Simulation summary

Calculations on a neutral Al vacancy (V_Al) (site 3 of 3) in TaCo6Al5 in Cmmm (36-atom supercell, referenced to the pure elements) with DFT (PBEsol) yield an energy of formation of 3.10 eV.
Calculations on BaCa3Pd in P63/mmc with hybrid DFT (HSE06) (remark: doubtful: it includes the strain energy of another functional's geometry) yield a heat of formation of -0.33 eV atom⁻¹.
With DFT (r2SCAN), we obtain for a substitutional Ti impurity at the vanadium site (Ti_V) in Mg2InVO6 in R3 (1-in-4 replacement) an a-axis length of 5.156 Å, a lattice parameter c of 13.93 Å, an avg. dopant–NN distance (3 neighbors) of 1.903 Å and a ΔV_atom/V_atom of 0.819 %.
With hybrid DFT (HSE06), we obtain for Te substituting for Sb in CaCuSb in P63/mmc (1 in 8) (remark: doubtful: it includes the strain energy of another functional's geometry) a ΔE_sub of 0.24 eV.